According to HSE06, Ba2NiZn(11-20) surface (space group R3m) (6.5 Å thick film) (remark: doubtful: it includes the strain energy of another functional's geometry) has a surface energy γ of 0.47 J/m^2.
According to r²SCAN, the (101) surface of Ti3MoCu2 (space group P4/mmm) (11.8 Å film) has a surface energy γ of 2.39 J/m^2.
According to r²SCAN, Na5InS4(001) surface (space group P21/m) (15.6 Å thick film) has a surface energy γ of 0.35 J/m^2.
According to r²SCAN, Ti4CP2N(11-20) surface (space group P-3m1) (4.7 Å thick film) has a surface energy γ of 2.24 J/m^2.
At the r²SCAN level, GaSiO3(11-20) surface (space group P-31m) (7.0 Å thick film) shows a surface energy γ of 1.28 J/m^2.
At the vdW-DF-cx level, PdAu4Al(010) surface (space group Amm2) (8.0 Å thick film) (remark: doubtful: it includes the strain energy of another functional's geometry) shows a surface energy γ of 1.40 J/m^2.
At the HSE06 level, the (001) surface of TaNbC2 (space group I41/amd) (6.7 Å film) (remark: doubtful: it includes the strain energy of another functional's geometry) shows a surface energy γ of 1.66 J/m^2.
At the r2SCAN+rVV10 level, Co3AuSn2(10-10) surface (space group P-3m1) (3.7 Å thick film) (remark: doubtful: it includes the strain energy of another functional's geometry) shows a surface energy γ of 1.12 J/m^2.
At the OFR2 level, PtAu3In2(100) surface (space group C2/m) (19.0 Å thick film) (remark: doubtful: it includes the strain energy of another functional's geometry) shows a surface energy γ of 0.99 J/m^2.
At the HSE12s+SOC level, the (001) surface plane of Nb (niobium) (space group Cccm) (14.4 Å thick film) (remark: doubtful: it includes the strain energy of another functional's geometry) shows a surface energy γ of 2.24 J/m^2. As measured, Nb (Im-3m) has a mean surface energy of 2.1 J/m² (high temperature, printed temperature unit doubtful).
According to WC, Sc4Rh2CuZn(10-10) surface (space group R-3m) (3.9 Å thick film) (remark: doubtful: it includes the strain energy of another functional's geometry) has a surface energy γ of 1.75 J/m^2.
At the HSEsol level, the (100) surface of NaAcPb2S4 (space group I4/mmm) (11.8 Å film) (remark: doubtful: it includes the strain energy of another functional's geometry) shows a surface energy γ of 0.31 J/m^2.
According to PBEsol, Zr5MoRh4(110) surface (space group P4/mmm) (7.0 Å thick film) has a surface energy γ of 1.91 J/m^2.
At the LDA level, the (100) surface of Cs2PtF4Cl2 (space group I4/mmm) (13.9 Å film) (remark: doubtful: it includes the strain energy of another functional's geometry) shows a surface energy γ of 0.19 J/m^2.
At the PBEsol level, NiIn6Bi2(10-10) surface (space group P-62m) (13.8 Å thick film) shows a surface energy γ of 0.42 J/m^2.
At the TPSS level, RbK2Cl3(010) surface (space group Immm) (9.5 Å thick film) (remark: doubtful: it includes the strain energy of another functional's geometry) shows a surface energy γ of 0.09 J/m^2.